| formula | symmetry | functional | result |
|---|---|---|---|
| C$_{12}$H$_{9}$I$_{2}$N$_{3}$Pb | Cc, No. 9 | r²SCAN+rVV10 | mean atomic volume 13.1 Å³/atom |
| Ce$_{2}$Ni$_{21}$B$_{6}$ | Fm$\bar{3}$m, No. 225 | DFT-r2SCAN | imaginary part of the interband dielectric function at 0.5 eV 71; imaginary part of the interband dielectric function at 0.75 eV 61; imaginary part of the interband dielectric function at 1 eV 44; imaginary part of the interband dielectric function at 1.25 eV 44; imaginary part of the interband dielectric function at 1.5 eV 30; imaginary part of the interband dielectric function at 2 eV 19 |
| Ba$_{3}$Pu$_{4}$O$_{12}$ | Im$\bar{3}$, No. 204 | DFT-r2SCAN | E above hull 56 meV/atom; cohesive energy E$_{c}$ 6.03 eV/atom; ρ 8.07 g/cm3; formation energy with SOC -3.290 eV/atom |
| Ni$_{2}$Zn$_{2}$Ga | C2/m, No. 12 | DFT-r2SCAN | wavelength of the reflectance dip 500 nm; reflectivity at the dip 40 % |
| MnFe$_{3}$Sb$_{2}$(PO$_{4}$)$_{6}$ | P1, No. 1 | r²SCAN+U | first-neighbor distance r(P–O) 1.50 angstrom; first-neighbor distance r(Fe–O) 1.85 angstrom; first-neighbor distance r(Mn–O) 1.89 angstrom; first-neighbor distance r(Sb–O) 1.99 angstrom |
| K₃Y₂UTe₆ | C2/m, no. 12 | r²SCAN+rVV10 | electron effective mass m$_{e}$* along the a direction 0.40 m₀; electron effective mass along the b axis 0.40 m₀; m$_{e}$* (⊥ ab) 0.73 m₀ |
| K$_{2}$UZr$_{2}$Te$_{6}$ | C2/m, No. 12 | DFT-HSE06 | calculated E$_{gap}$ 0.00 eV |
| Ho$_{2}$Si$_{4}$CN$_{6}$ | P2$_{1}$/c, No. 14 | DFT-r2SCAN | C$_{46}$ 1.4 GPa |